{"compound": "zinc-blende InP", "space_group": "F-43m", "system": "B on P's site", "method": "r2SCAN+rVV10 with HSE06 band edges", "remark": "further charges may be stable", "acceptor ionization energy (0/−) [eV]": 0.11, "charge-state transition level (0/−) under the CBM [eV]": 1.31, "charge-state transition level (−/2−) referenced to the VBM [eV]": 0.77, "charge-state transition level (−/2−) under the CBM [eV]": 0.65}